First-principles data

Task: estimate the PBEsol+D3(BJ) result for Mg substituting for Be in BeCdSn2As4 (I-42m) (1 in 5).
Answer: computed HOMO-LUMO energy gap ΔEHL 0.000 eV